Q: What does r²SCAN give for ferroelectric lithium metatantalate?
A: The shear modulus is 92.9 GPa and the Young's modulus is 226 GPa.
When it is measured, the shear modulus is 92.02 GPa (trigonal, 298 K, Hill average of single-crystal elastic constants) and the Young's modulus is 200 GPa (approximate value).

Q: What does r2SCAN+rVV10 give for NaLiBeI₄ [I4̄]?
A: The shear modulus is 4.2 GPa and the Young's modulus is 11.4 GPa.